Simulation summary

At the the study of doping limits (r²SCAN+rVV10, against HSE06's band edges) level, Mg2CdSe3 [Cc] shows an n-type doping limit (E_CBM − EF) of -0.30 eV and a Fermi-level limit for hole doping, measured upward from the top of the valence band of 0.25 eV.

At the the study of doping limits (r²SCAN+rVV10, against HSE06's band edges) level, tetragonal Na3NbS4 [P-421c] shows an n-type doping limit (E_CBM − EF) of 0.40 eV.

At the the study of doping limits (r²SCAN+rVV10, against HSE06's band edges) level, rhombohedral CdGaSbTe [R3m] shows an n-type doping limit (E_CBM − EF) of -0.37 eV, a Fermi-level limit for hole doping, measured upward from the top of the valence band of -0.05 eV and a larger of the doping-limit offsets EC − E_lim(n) and E_lim(p) − EV of -0.05 eV.

At the the study of doping limits (r²SCAN+rVV10, against HSE06's band edges) level, Sn3Ge19Si4 [R3] shows an n-type doping limit (E_CBM − EF) of -0.24 eV and a Fermi-level limit for hole doping, measured upward from the top of the valence band of -1.38 eV.

According to the study of doping limits (r²SCAN+rVV10, against HSE06's band edges), rhombohedral BSe [R3m] has an n-type doping limit (E_CBM − EF) of 0.04 eV.

At the the study of doping limits (r²SCAN+rVV10, against HSE06's band edges) level, hexagonal YZnAsO [P63mc] shows an n-type doping limit (E_CBM − EF) of 0.77 eV and a Fermi-level limit for hole doping, measured upward from the top of the valence band of -0.49 eV.

According to the study of doping limits (r²SCAN, against HSE06's band edges), cubic Zn8Se7S [F-43m] has an n-type doping limit (E_CBM − EF) of -0.12 eV and a Fermi-level limit for hole doping, measured upward from the top of the valence band of -0.45 eV.

At the the study of doping limits (r²SCAN, against HSE06's band edges) level, monoclinic LaAs2P3 [P21/m] shows an n-type doping limit (E_CBM − EF) of -0.44 eV and a Fermi-level limit for hole doping, measured upward from the top of the valence band of -1.14 eV.

At the the study of doping limits (r²SCAN+rVV10, against HSE06's band edges) level, orthorhombic SnGeSeS [Pmc21] shows an n-type doping limit (E_CBM − EF) of 0.32 eV.

According to the study of doping limits (r²SCAN, against HSE06's band edges), tetragonal Ga2AlN3 [P-4m2] has an n-type doping limit (E_CBM − EF) of -1.15 eV.

At the the study of doping limits (r²SCAN, against HSE06's band edges) level, Ba2IrNbO6 [Fm-3m] shows an n-type doping limit (E_CBM − EF) of 1.61 eV.

At the the study of doping limits (r²SCAN, against HSE06's band edges) level, GeO [P212121] shows an n-type doping limit (E_CBM − EF) of 0.26 eV.